Formula; Symmetry; Theory; Result
Mn5Si3; I4mm; r2SCAN meta-GGA; "nearest-neighbour spacing d(Mn–Mn) 2.50 angstrom; nearest-neighbour Mn–Si distance 2.54 angstrom"
Ca2Rh5ZnB2; P4/mbm; r2SCAN meta-GGA; "nearest-neighbour Rh–B distance 2.18 angstrom; nearest-neighbour Rh–Zn distance 2.68 angstrom; nearest-neighbour Ca–B distance 2.71 angstrom"